First-principles data

DFT-r2SCAN predicts that a (001)-oriented monoclinic Sr₇Ru₄O₁₉ surface in C2/m (terminated by Sr over O) has a moment within spheres of topmost atoms (Ru) of 0.74 μB.

DFT-r2SCAN gives the (110) surface of Cd3ZnO4 in Pmn21 (ending in Cd over O and Cd) a tensile surface stress averaged over directions of -0.4 N/m.